First-principles data

Crystal, System, Functional, Interatomic distance r(In-O) for the bond to the departing group [Å], Absolute value of the imaginary frequency [cm-1]
second activated complex formed when an aqueous H2PO4⁻ ion cleaves the indium–oxygen bond of the In2O3 model compound In(OH)2(H2O)-OIn(OH)2(H2O), "3 further explicit waters, etchant at 1 mol/L, a path on which the metal first binds the new group; at this point: In-O breaks", B3LYP-D4/C-PCM, 2.970, 96